Compound	Symmetry	Method	Remark	Result
HfRhPtIn	I-4m2	r2SCAN	-	ρλ figure of merit along the worst transport axis 56.6 ×10⁻¹⁶ Ω m²
monoclinic C5H9NO2PbS	P2_1, #4	r2SCAN+rVV10	-	CBM effective mass 1.70 m_e
rhombohedral SrMgAu4Al2	R-3m, #166	r2SCAN	-	450 nm reflectance 64 %; 550 nm reflectance 69 %; 633 nm reflectance 77 %; 650 nm reflectance 77 %
rhombohedral GeSbTe3	R-3, #148	r2SCAN	-	r²SCAN energy gap without spin-orbit interaction 0.37 eV
orthorhombic CaZrSe3	Pnma, #62	r2SCAN+rVV10	-	average volume per atom 25 A^3/atom
orthorhombic Pb2GaAlS5	Cmc2_1, #36	r2SCAN	-	E_above_hull 50 meV/atom; energy of cohesion 3.84 eV/atom; crystal density 5.51 g cm⁻³; formation energy per atom including spin-orbit coupling -0.805 eV/atom
Mn2TaGe	I4/mmm	r2SCAN	-	highest spin moment in any atom-centred sphere 3.43 μB
triclinic C12H12CuN2O7S	P-1, #2	HSE06	-	calculated Eg (direct) 3.51 eV
LaPdGaAl2	Imm2	r2SCAN	-	average volume per atom 20 A^3/atom
tetragonal CaCoRhB2	I-4m2, #119	r2SCAN	-	average QTAIM atomic volume of Ca 13.2 Å3; average QTAIM atomic volume of Co 12.6 Å3; average QTAIM atomic volume of Rh 17.5 Å3; average QTAIM atomic volume of B 12.2 Å3
cubic IrPdCuSn	F-43m, #216	r2SCAN	-	formation energy per atom -0.2 eV/atom
orthorhombic Pm2UO6	Immm, #71	r2SCAN	4f levels left out	calculated electronic band gap 1.9 eV
tetragonal Sr2CuAu3Sb4	P-4m2, #115	r2SCAN+rVV10	-	optical absorption per unit volume of a small spherical particle in water between 400 and 700 nm 14 μm²/μm³; optical absorption per unit volume of a small spherical particle in water between 700 and 1350 nm 8.1 μm²/μm³
monoclinic CsRb5Cl6	C2/m, #12	r2SCAN+rVV10	-	effective mass of holes at 13° to the c-axis 5.9 m_e; b-axis hole effective mass 6.8 m_e; hole effective mass mh* at 13° from the (100) normal 6.8 m_e
rhombohedral Sc4IrCu2Ga	R-3m, #166	r2SCAN	-	avg. Im ε_inter for λ from 800 to 2500 nm 31
SrYAuTe2S	Cmcm	r2SCAN+rVV10	-	formation energy per atom -1.5 eV/atom
monoclinic UNCl	C2/m, #12	r2SCAN+rVV10	-	m(U) 1.58 μB; m(N) -0.12 μB
cubic Pd7Cu	Fm-3m, #225	r2SCAN	-	interband imaginary permittivity ε″ at 3 eV 9.1; interband imaginary permittivity ε″ at 5 eV 5.4
monoclinic Rb2NpPuSe4	P2/m, #10	r2SCAN+rVV10	-	spin splitting between the valence band edges 1.74 eV; energy separation between the spin-up and spin-down conduction band minima 0.98 eV
monoclinic C16H14BN6Tl	P2_1, #4	r2SCAN+rVV10	-	elastic stiffness constant C11 16.8 GPa; elastic stiffness constant C12 11.5 GPa; elastic stiffness constant C13 13.4 GPa; elastic stiffness constant C22 14.4 GPa; elastic stiffness constant C23 11.3 GPa; elastic stiffness constant C33 15.6 GPa
Sr6InGa	I4/mmm	r2SCAN	-	average net Bader charge per Sr atom 0.66 e; average net Bader charge per In atom -2.04 e; average net Bader charge per Ga atom -1.90 e
CdSnAsP	I212121	r2SCAN+rVV10	-	average net Bader charge per Cd atom 0.60 e; average net Bader charge per Sn atom 0.95 e; average net Bader charge per As atom -0.70 e; average net Bader charge per P atom -0.84 e
Ni3AsSe	Pmc21	r2SCAN	-	optical absorption per unit volume of a small spherical particle in water between 400 and 700 nm 20 μm²/μm³; optical absorption per unit volume of a small spherical particle in water between 700 and 1350 nm 5.4 μm²/μm³
Ba3MgNp2O9	C2	r2SCAN+U	-	average net Bader charge per Ba atom 1.59 e; average net Bader charge per Mg atom 1.76 e; average net Bader charge per Np atom 2.61 e; average net Bader charge per O atom -1.31 e